DFT results

Within PBE0-D3(BJ)//ωB97X-D3(BJ), the gas-phase dissociation AgMe → Ag + CH3 (remark: not checked against measurements) is found to have a dissociation energy at 0 K of 1.73 eV. Within r2SCAN-D4//ωB97X-D3(BJ), the removal of one fluorine atom from an isolated FeF₃ molecule to leave FeF₂ (remark: not checked against measurements) is found to have a dissociation energy at 0 K of 3.94 eV.